r2SCAN+rVV10 run on Q³ α-cristobalite SiO₂(101) surface (4.9 SiOH nm⁻²), band of the Si-O stretch of OH bonded to Si and Y (one mode per cell) at the reacting site after the step Y-O-H* + HfCl4 → Y-O-HfCl3* + HCl (earlier: YCp3 binds at O-H and loses Cp as CpH, then H2O replaces the grafted group's Cp with OH, releasing CpH (twice)), lateral cell size 1.6 nm² (remark: such values missed their lab check in r2SCAN+rVV10; one OH had gained or lost an atom beforehand, which the equation doesn't show; the product may have lower forms) finished: ω_harm = 895 cm⁻¹, ω_harm (D in place of H) = 890 cm⁻¹